First-principles data

Q: What does r²SCAN+U give for Au3Cr7O12 [P-31m]?
A: The formation enthalpy is -1.89 eV/atom.

Task: estimate the r2SCAN result for MgHfH4 [R-3m].
Answer: formation enthalpy -0.41 eV/atom

Task: estimate the r²SCANh result for Tl2NiTiO6 [P21/c].
Answer: formation enthalpy -1.64 eV/atom

Q: What does r2SCAN give for CaGaC3 [R-3m]?
A: The formation enthalpy is -0.29 eV/atom.

Task: estimate the r2SCAN result for LiAlSb4O8 [P-4b2].
Answer: formation enthalpy -1.85 eV/atom

Task: estimate the r2SCAN result for Ni2Rh2Pt [I4/mmm].
Answer: formation enthalpy -0.02 eV/atom

Task: estimate the r²SCAN+rVV10 result for ZnSnSe3 [C2221].
Answer: formation enthalpy -0.56 eV/atom

Task: estimate the r²SCAN+rVV10 result for NaHg6Zn [I-42m].
Answer: formation enthalpy 0.00 eV/atom

Task: estimate the r2SCAN result for Mg2GeSiN4 [Pmn21].
Answer: formation enthalpy -1.00 eV/atom

Task: estimate the r2SCAN result for LaTiN2 [Pnma].
Answer: formation enthalpy -1.69 eV/atom

Q: What does r²SCAN+rVV10 give for Ba6Pt2Si [P-3m1]?
A: The formation enthalpy is -0.49 eV/atom.

Task: estimate the HSE06 result for PrBO3 [P-1].
Answer: formation enthalpy -3.15 eV/atom

Task: estimate the r2SCAN result for VOs7 [P-6m2].
Answer: formation enthalpy -0.01 eV/atom

Q: What does r2SCAN give for Ag2MgSiTe4 [I-42m]?
A: The formation enthalpy is -0.33 eV/atom.

Q: What does r²SCAN+rVV10 give for BaHgTe2 [I-42d]?
A: The formation enthalpy is -1.01 eV/atom.

Q: What does r2SCAN give for weberite Sr2Sb2O7?
A: The formation enthalpy is -2.33 eV/atom.

Task: estimate the r2SCAN result for Sr4MgPd [F-43m].
Answer: formation enthalpy -0.26 eV/atom

Task: estimate the r2SCAN result for LaCoN [P42/mmc].
Answer: formation enthalpy -0.85 eV/atom

Q: What does HSE06+D3 give for NdBiOS2 [P4/nmm]?
A: The formation enthalpy is -1.85 eV/atom.

Q: What does r2SCAN give for KNa9(CN2)4(N3)2 [P4/mmm]?
A: The formation enthalpy is -0.41 eV/atom.

Q: What does r²SCAN+rVV10 give for Cs5SnBi2P [P21/c]?
A: The formation enthalpy is -0.53 eV/atom.

Task: estimate the HSE06 result for Cs5GeSbAs2 [Pnma].
Answer: formation enthalpy -0.45 eV/atom

Q: What does r2SCAN give for BaMo3N6 [P-62m]?
A: The formation enthalpy is -0.39 eV/atom.

Q: What does r²SCAN+U+rVV10 give for Cu2SiF8 [C2/m]?
A: The formation enthalpy is -2.56 eV/atom.

Q: What does r2SCAN give for AlC6As [P63mc]?
A: The formation enthalpy is 0.98 eV/atom.

As measured, BaWO4 (I41/a) has a formation enthalpy of -407.7 kcal/mol (298 K).
Task: estimate the r²SCAN+U result for BaWO4 [P21/c].
Answer: formation enthalpy -2.78 eV/atom

Task: estimate the r²SCANh result for AgCuHgZnBr6 [C2].
Answer: formation enthalpy -0.69 eV/atom

Q: What does r2SCAN give for Nb6AlSn [Pm-3]?
A: The formation enthalpy is -0.22 eV/atom.

Task: estimate the r2SCAN result for YAuTe2 [P-421m].
Answer: formation enthalpy -1.03 eV/atom

Task: estimate the r2SCAN result for Cs2CdTiO4 [I-4].
Answer: formation enthalpy -2.25 eV/atom

Task: estimate the r2SCAN result for BeAl2SiO6 [I41/amd].
Answer: formation enthalpy -3.15 eV/atom

Task: estimate the r2SCAN result for TaWC2 [P-6m2].
Answer: formation enthalpy -0.21 eV/atom